DFT results

Q: What does DFT-LDA give for Ag2CoSnO4 in C2/m (spins alternating (010) planes) (remark: doubtful)?
A: The density of electronic states g(E) within roughly 0.4 eV on either side of the Fermi level is 0.521 states/eV per atom.

Q: What does DFT (PBE) give for Cr3O4 in Fd-3m (at 8 GPa)?
A: The density of electronic states g(E) within roughly 0.4 eV on either side of the Fermi level is 0.350 states/eV per atom, the spin polarisation in the vicinity of the Fermi level is -95.73 % and the maximum spin magnetic moment on a single atom is 3.159 μB.

Task: estimate the DFT (PBE) result for WMo2N3 in P-3m1 (-1% uniaxial strain along [0001]).
Answer: density of electronic states g(E) within roughly 0.4 eV on either side of the Fermi level 0.468 states/eV per atom

Q: What does DFT (PBEsol) give for orthorhombic Hf₃Ti₂NbN₆ in No. 38 (+3% strain applied along the [100] axis)?
A: The density of electronic states g(E) within roughly 0.4 eV on either side of the Fermi level is 0.385 states/eV per atom, the strain energy is 16.07 meV/atom and the longitudinal stress in uniaxial tension (+) or compression (−) is 15.65 GPa.

Q: What does DFT (PBEsol) give for trigonal Ta₃NbV₂N₆ in No. 150 (remark: doubtful)?
A: The density of electronic states g(E) within roughly 0.4 eV on either side of the Fermi level is 0.213 states/eV per atom.

Q: What does r2SCAN meta-GGA give for tetragonal ZrWMnOs in No. 119?
A: The density of electronic states g(E) within roughly 0.4 eV on either side of the Fermi level is 0.743 states/eV per atom and the maximum spin magnetic moment on a single atom is 2.588 μB.

Q: What does DFT (PBEsol) give for tetragonal TiWMo₂Si₈ in No. 119 (remark: doubtful: the average over energy may be far from the value at the Fermi level itself, and can even change the other way)?
A: The density of electronic states g(E) within roughly 0.4 eV on either side of the Fermi level is 0.314 states/eV per atom.

Task: estimate the GFN1-xTB (tight binding) result for W2MoReS8 in P-6m2 (+4.5% shear strain between [1-100] and [0001]) (remark: doubtful: it relaxed to a cell whose proportions differ from the given one's by over 8%).
Answer: density of electronic states g(E) within roughly 0.4 eV on either side of the Fermi level 0.207 states/eV per atom, strain energy 0.850 meV/atom and shear component of the stress tensor 0.291 GPa

Task: estimate the AM05 result for HfNbN2 in C2.
Answer: density of electronic states g(E) within roughly 0.4 eV on either side of the Fermi level 0.330 states/eV per atom

Q: What does DFT (PBEsol) give for trigonal RuCo in No. 156?
A: The density of electronic states g(E) within roughly 0.4 eV on either side of the Fermi level is 1.163 states/eV per atom, the spin polarisation in the vicinity of the Fermi level is -3.86 % and the maximum spin magnetic moment on a single atom is 1.390 μB.

Task: estimate the r2SCAN meta-GGA result for rhombohedral Pt₂CoPdSi₈ in No. 166.
Answer: density of electronic states g(E) within roughly 0.4 eV on either side of the Fermi level 0.182 states/eV per atom

Task: estimate the DFT (PBEsol) result for orthorhombic SrInGe in No. 62 (+2% strain applied along the [100] axis).
Answer: density of electronic states g(E) within roughly 0.4 eV on either side of the Fermi level 0.352 states/eV per atom, strain energy 2.144 meV/atom and longitudinal stress in uniaxial tension (+) or compression (−) 1.424 GPa

Q: What does DFT-LDA give for tetragonal TaMn₄Al₈ in No. 139?
A: The density of electronic states g(E) within roughly 0.4 eV on either side of the Fermi level is 0.765 states/eV per atom.

Task: estimate the DFT (PBE) result for monoclinic Ni₂GeSi in No. 11 ((001) biaxial strain, ε = +2%).
Answer: density of electronic states g(E) within roughly 0.4 eV on either side of the Fermi level 0.278 states/eV per atom

Task: estimate the vdW-DF-C09 result for monoclinic W₃Mo₂Si₁₀ in No. 12 (-1% strain applied along the [001] axis).
Answer: density of electronic states g(E) within roughly 0.4 eV on either side of the Fermi level 0.117 states/eV per atom

Task: estimate the LDA (VWN) result for trigonal W₃SnS₃Se₅ in No. 156.
Answer: density of electronic states g(E) within roughly 0.4 eV on either side of the Fermi level 0.163 states/eV per atom

Task: estimate the vdW-DF2 result for WVO4 in Cmmm (no spin).
Answer: density of electronic states g(E) within roughly 0.4 eV on either side of the Fermi level 0.733 states/eV per atom and energy relative to the ferromagnetically initialized configuration 342.8 meV per V atom

Q: What does TPSS give for HfNb2TiO8 in Pm (+2.4% uniaxial strain along [100])?
A: The density of electronic states g(E) within roughly 0.4 eV on either side of the Fermi level is 0.438 states/eV per atom.

Q: What does r2SCAN meta-GGA give for monoclinic TaSi₅C₃Ge₃ in No. 6?
A: The density of electronic states g(E) within roughly 0.4 eV on either side of the Fermi level is 0.266 states/eV per atom.

Task: estimate the DFT (PBE) result for hexagonal Hf₂ZrMoN₄ in No. 187 (ordered P6̄m2 structure with 0% unlike-atom pairs).
Answer: density of electronic states g(E) within roughly 0.4 eV on either side of the Fermi level 0.394 states/eV per atom

Q: What does r2SCAN meta-GGA give for monoclinic InGaTeSe in No. 10 (-0.8% strain applied along the [001] axis)?
A: The density of electronic states g(E) within roughly 0.4 eV on either side of the Fermi level is 0.347 states/eV per atom, the strain energy is 0.240 meV/atom and the longitudinal stress in uniaxial tension (+) or compression (−) is -0.317 GPa.

Task: estimate the DFT (PBE) result for orthorhombic Ti₄Hf₄CN₇ in No. 38 (cell parameters taken from Ti₄V₄CN₇).
Answer: density of electronic states g(E) within roughly 0.4 eV on either side of the Fermi level 0.270 states/eV per atom

Q: What does DFT-LDA give for monoclinic Sn₃GePb₃ in No. 8?
A: The density of electronic states g(E) within roughly 0.4 eV on either side of the Fermi level is 0.138 states/eV per atom.

Q: What does r2SCAN meta-GGA give for Cu12Sn3Sb in Pmm2 (-0.75% biaxial strain in the (001) plane)?
A: The density of electronic states g(E) within roughly 0.4 eV on either side of the Fermi level is 0.231 states/eV per atom and the average in-plane stress (σxx + σyy)/2 (tensile > 0) is -1.236 GPa.

Task: estimate the r2SCAN meta-GGA result for tetragonal Na₂ScTa₂O₈ in No. 123.
Answer: density of electronic states g(E) within roughly 0.4 eV on either side of the Fermi level 0.332 states/eV per atom

Q: What does PBE+D3(BJ) give for WV2ReS8 in P-6m2?
A: The density of electronic states g(E) within roughly 0.4 eV on either side of the Fermi level is 0.500 states/eV per atom, the spin polarisation in the vicinity of the Fermi level is -6.07 % and the maximum spin magnetic moment on a single atom is 0.474 μB.

Task: estimate the SCAN result for hexagonal W₃ReS₈ in No. 187 (pressure: 0.5 GPa).
Answer: density of electronic states g(E) within roughly 0.4 eV on either side of the Fermi level 0.209 states/eV per atom, spin polarisation in the vicinity of the Fermi level 32.70 % and maximum spin magnetic moment on a single atom 0.537 μB

Task: estimate the DFT (PBEsol) result for Chevrel-phase LiMo₆Se₈ in No. 148 (+2% strain applied along the [11̄00] axis).
Answer: density of electronic states g(E) within roughly 0.4 eV on either side of the Fermi level 0.545 states/eV per atom, strain energy 0.756 meV/atom and longitudinal stress in uniaxial tension (+) or compression (−) 0.658 GPa

Q: What does r2SCAN meta-GGA give for rhombohedral HfTi₄Al₂N₇ in No. 160?
A: The density of electronic states g(E) within roughly 0.4 eV on either side of the Fermi level is 0.298 states/eV per atom.

Q: What does DFT (PBEsol) give for trigonal Sb₄Al₂N₃As₃ in No. 156?
A: The density of electronic states g(E) within roughly 0.4 eV on either side of the Fermi level is 0.380 states/eV per atom.

Q: What does r2SCAN meta-GGA give for trigonal Ta₂Si₄C₅Ge in No. 156?
A: The density of electronic states g(E) within roughly 0.4 eV on either side of the Fermi level is 0.313 states/eV per atom.

Q: What does DFT (PBEsol) give for PdPt2Ni3Si6 in P4mm?
A: The density of electronic states g(E) within roughly 0.4 eV on either side of the Fermi level is 0.270 states/eV per atom.